We ran r2SCAN+rVV10 on perovskite-type CaTiO3 co-doped on the Ti sublattice with 1 Ga and 1 Nb per 8 formula units (lowest-energy config. found, stress σ = 0, s.g. P1) (remark: not checked against measurements) and found that its O contribution to the valence band maximum is 0.94, its Ti contribution to the conduction band minimum is 0.75, its Nb contribution to the conduction band minimum is 0.18 and its O contribution to the conduction band minimum is 0.05. We ran LAK on r2SCAN geometries on an In atom (with a share of the trapped electrons; neighbours O at 2.14, 2.17, 2.19 and 2.22 Å; nearest metal In at 2.71 Å; 3.7 Å from the defect) at an O vacancy holding one H (charge -1; as H on metal; the missing O was bonded to 2 In and 2 Ga; nearest metals Ga at 2.0 Å, In at 2.2 Å, In at 2.4 Å, Ga at 2.5 Å and Ga at 3.3 Å) in amorphous In-Ga-O with In:Ga = 3:1 (remark: such values missed their lab check, which had only other elements; a learned potential made the glass; it may ionize in a larger cell; metals trap two of the electrons, and in HSE06 such forms are almost never as stable as charge +1; includes a lasting rearrangement of the glass; the sign means little, as η is near 1) and found that its ¹¹⁵In NQCC (C_Q) is -234 MHz and its η_Q is 0.96. We ran PBE0-D3(BJ)/SMD//B3LYP-D4 on HF2⁻-induced Ga–O cleavage of the anionic gallium silicate cluster model [Ga(OH)3-OSi(OH)3]⁻ in water (3 additional explicit water molecules, 1 M etchant, pathway in which the metal first binds the incoming group) (remark: this method missed its lab check; continuum solvation is poor at so high a charge; includes the metal's uptake of water; the metal may hold too few waters; forms with a further bridge, which can be much lower, were left out) and found that its Gibbs free energy of the product complex relative to the separated reactants at 25 °C is 4.2 kJ mol⁻¹. When Cr substituting for Zr at the I2 intrinsic stacking fault on (0001) in hexagonal zirconium (Zr) (P6_3/mmc) is calculated with r²SCAN, the d_NN(Cr), site closest to fault plane is 3.146 angstrom, the d_NN(Cr) far from the fault is 3.128 angstrom and the relaxation volume far from the fault is -7.2 Å³. When the reaction NbCp(CO)3* → Nb(CO)3* + (Cp)* on Si-terminated NbSi2(10-12) is calculated with r2SCAN+rVV10//rev-vdW-DF2 (remark: this method puts whole depositions too far uphill; the surface itself rearranges), the ΔE_r (each adsorbed species calculated separately) is 0.45 eV. We ran r²SCAN on a Zn atom (bonded to 4 O and 1 H; to 4 O without the defect; 1.74 Å from the defect) at an O vacancy holding one H (charge +1; as H on metal; the missing O was bonded to 1 In, 1 Ga and 2 Zn; nearest metals Zn at 1.7 Å, Zn at 1.8 Å, Ga at 2.1 Å, In at 3.0 Å and Zn at 3.2 Å) in amorphous InGaZnO4 quenched at 3 K/ps (remark: not checked against measurements; a learned potential made the glass; includes a lasting rearrangement of the glass; without the cell's charged background, about 0.2 eV higher per unit of positive charge; with the core hole its sign may differ) and found that its initial-state Zn 1s core-level shift (CLS) from the mean Zn binding energy in the defect-free film is 0.70 eV and its initial-state Zn 1s core-level binding energy shift relative to the same atom in the defect-free structure is 0.57 eV. We ran HSE06 on W on Si's site in diamond cubic Si (Fd-3m) (remark: spin-orbit coupling matters here, and is left out; less sure for a partly filled d or f shell; a charge may not be stable) and found that its (0/-) CTL above the VBM is 1.08 eV and its (0/-) CTL below the CBM is 0.06 eV. When Mo at the Σ13 (31-40)[0001] symmetric tilt grain boundary in hcp Ru (one solute atom per 0.83 nm²) is calculated with r²SCAN (remark: not checked against measurements; the host has moments that may be an artifact), the free-surface segregation energy, ΔE_seg^FS, relative to substitutional solute in bulk Ru, with the solute where cleavage leaves it (negative = segregation favored) is -0.07 eV. We ran r2SCAN+rVV10 on r2SCAN geometries on an extra Ga atom in amorphous Si2N2O (charge 0, mean over cells' lowest sites) (remark: not checked against measurements; a learned potential made the glass; the guest binds to a flaw of the glass in some cells; an electronic state is unsure) and found that its incorporation energy with respect to bulk Ga is 1.26 eV and its solution energy relative to a free Ga atom is -1.77 eV. When a Pca2_1 Hf0.5Zr0.5O2 (011) slab in vacuum (7 cation layers) (c-axis polarization, alternating hafnium and zirconium planes, uncovered surfaces) is calculated with r2SCAN+rVV10 (remark: not checked against measurements; it may have no barrier to the lower form; only metastable), the difference in vacuum energy level, positively poled face minus negatively poled face is -1.82 eV. When the transition state of the gas-phase ligand exchange Ni(CH2CHCH2)Cp + Al(CH3)2Cl → NiCpCl + Al(CH2CHCH2)(CH3)2 (singlet path, step 1 of 2) is calculated with ωB97X-D3(BJ) (remark: spin-contaminated), the Ni-C bond length (bond that breaks during the reaction) is 2.00 angstrom, the Mayer bond order of the Ni–C bond broken in the reaction is 1.51, the Al-Cl bond length (bond that breaks during the reaction) is 2.21 angstrom, the Mayer bond order of the Al–Cl bond broken in the reaction is 0.81, the Ni-Cl bond distance (bond that forms during the reaction) is 2.65 angstrom and the Mayer bond order (MBO) of the Ni–Cl bond created during the reaction is 0.28. We ran transition-state theory on r2SCAN+rVV10 on the reaction O-AlEt2* + H → O-AlEt(CH2CH2)* + H2 (hydrogen abstraction by a radical; following O-H* + AlEt3 → O-AlEt2* + C2H6; the grafted Al is bonded to one O and one OH of the surface) on α-cristobalite SiO2(101) with a single-silanol density of 4.9 nm⁻² (simulation box cross-sectional area: 1.63 nm2) (remark: not checked against measurements) and found that its log_10 r for barrier crossing from the gas phase (r in s⁻¹ per unoccupied site, p = 1 Torr, T = 200 °C) is 5.6, its log_10 r for barrier crossing from the gas phase (r in s⁻¹ per unoccupied site, p = 1 Torr, T = 300 °C) is 5.6 and its log_10 r for barrier crossing from the gas phase (r in s⁻¹ per unoccupied site, p = 1 Torr, T = 400 °C) is 5.5. We ran vdW-DF2 on ZrCl4 adsorbed on W(110), with half a layer of O in threefold hollows (2×1) (coverage 0.88 per nm², intact) (remark: not checked against measurements; at best metastable, as a reacted form is lower in r2SCAN+rVV10) and found that its adsorption energy (negative if bound) is -1.12 eV. We ran rev-vdW-DF2//r2SCAN+rVV10 on O2 on the bare MgO(100) surface (undissociated, 0.71 molecules/nm²) (remark: not checked against measurements) and found that its adsorption energy (negative if bound) is -0.10 eV. When N2H4* + O* → NH2NH* + OH* on Mo(110) (10.7 O/nm² precoverage) (slab area 1.12 × 10⁻¹⁴ cm² per cell) is calculated with harmonic transition-state theory on optB88-vdW//rev-vdW-DF2 (remark: the same calculation in rev-vdW-DF2 missed its lab check on clean surfaces' barriers; the layer has a lower arrangement that the search missed; the layer rearranges into a higher form than its reference, and a lower one may exist), the log10(k_f/s⁻¹) at 200 °C, per site at unit coverages is 0.4, the log10(k_f/s⁻¹) at 300 °C, per site at unit coverages is 2.5, the log10(k_f/s⁻¹) at 400 °C, per site at unit coverages is 4.0 and the lg(k_rev/s⁻¹) at 300 °C, site-normalised, unit coverages is 0.3. When 2-atom Ti cluster on the unpassivated (001) surface of β-Mo2N-type tetragonal W2N (lowest-energy isomer identified, without surface reaction) is calculated with PBEsol (remark: the same calculation in r2SCAN+rVV10 missed its lab check; rests on an intact structure that is metastable against reacting with the surface; the surface is metastable, as it has a lower form), the −E_form per atom of the adsorbed cluster, relative to isolated adatoms (positive = stable) is 0.17 eV, the single-atom removal energy, referenced to an isolated adatom on the surface is 0.34 eV, the E/atom above the bulk metal is 0.17 eV and the mean adsorption energy per atom relative to free atoms (positive = exothermic) is 5.65 eV.